First-principles data

Task: estimate the r²SCAN result for Cr3 Fe1 S4 [I-42m, No. 121] (remark: doubtful: the cell isn't fully relaxed).
Answer: DOS within ~0.2 eV of EF 1.217 states/eV per atom, electron spin polarization in an energy window around EF -2.87 % and maximum site-projected spin moment 3.780 μB

Q: What does PBEsol give for Mg2 Pt3 Si1 [R-3m, No. 166] (at the lattice parameters of Mg2Ni3Si)?
A: The DOS within ~0.2 eV of EF is 0.251 states/eV per atom.

Q: What does HSE06 give for Co1 Mn1 Si2 Zr1 [I-4m2, No. 119]?
A: The DOS within ~0.2 eV of EF is 0.203 states/eV per atom, the electron spin polarization in an energy window around EF is 41.00 % and the maximum site-projected spin moment is 3.392 μB.

Task: estimate the PBEsol result for Cu3AsSe4 [P-43m].
Answer: DOS within ~0.2 eV of EF 0.416 states/eV per atom